Calculated properties

Formula & Symmetry & System & Theory & Remark & Result \\
\hline
wurtzite AlN & P63mc & Si on Al's site next to Zr on Al's site, charge 0, spin 1, about C1 symmetry, nucleus: N with 1 Si at 1.71 Å, 2 Al at 1.86 to 1.92 Å and 1 Zr at 2.18 Å, 2.18 Å from the atom with the most spin & HSE06 & - & smallest-magnitude principal value of the ¹⁴N hyperfine tensor 0.44 MHz; ¹⁴N principal hyperfine coupling constant (middle by magnitude) 1.19 MHz; principal ¹⁴N hyperfine coupling constant of largest magnitude 3.87 MHz; part of the ¹⁴N hyperfine constant a_iso due to core-electron spin polarization -0.50 MHz \\
bulk BP (F-43m) in which 1.56% of the boron sites are occupied by carbon (impurity density 6.7×10²⁰ cm⁻³) & - & periodic neutral impurities, r2SCAN lattice of the undoped host, spin-orbit coupling neglected & r²SCAN & the same calculation in HSE06 missed its lab check & optical effective mass for the same electron doping modeled by a rigid Fermi-level shift in the undoped host 0.376 mₑ; unscreened ħω_p (undoped host, rigid bands, same electron concentration) 1.57 eV \\
Si-Si bond rupture of SiH(OH)-Si under attack by HF2⁻ (with NH4⁺) in aqueous solution, on an edge of a ten-atom cage of silicon with H caps, as on a (100) face (cluster model) & - & extra explicit H2O: 3, etchant: 1 mol/L, preassociated, mechanism: associative & ωB97M-V/C-PCM//B3LYP-D4 & this method missed its lab check & relative free energy of the product complex (PC) at 25 °C, with the sum of the isolated reactants set to zero -56.3 kJ/mol \\
bixbyite In2O3 & Ia-3 & N_O-Ga_In complex, charge +1, on the In site with 6 O at 2.13 to 2.23 Å, atom: N with 1 O at 1.56 Å, 1 Ga at 1.92 Å and 2 In at 2.36 to 2.38 Å, part of the defect & PBEsol ΔSCF on r2SCAN geometries & such values missed their lab check & N 1s core-level shift with respect to N_O in the -1 charge state 2.82 eV \\